According to r²SCAN+rVV10, Ag1 Sb1 Sn2 Te4 (P2/m, #10) has a bandgap calculated with spin–orbit coupling (SOC) of 0.00 eV.

At the r²SCAN level, TaV2W2 (R-3m) shows a bandgap calculated with spin–orbit coupling (SOC) of 0.00 eV.